Computed values

We ran r2SCAN on BaPdIn (Pbcm, no. 57) and found that its mean Bader charge (Ba) is 1.14 e, its mean Bader charge (Pd) is -1.04 e and its mean Bader charge (In) is -0.10 e. When Ba2MnNbS6 (R-3m, no. 166) is calculated with r2SCAN, the states at the Fermi level per eV per atom of its element (Ba 5d) is 0.032, the states at the Fermi level per eV per atom of its element (Mn 3d) is 0.53, the states at the Fermi level per eV per atom of its element (Nb 4d) is 0.20 and the states at the Fermi level per eV per atom of its element (S 3p) is 0.18.